Simulation summary

When As4S5 in P2_1/m, monoclinic is calculated with PET-MAD-S 1.6+D3(BJ) (machine-learned potential) (remark: without LO-TO splitting), the ω_max(Γ) is 366 1/cm.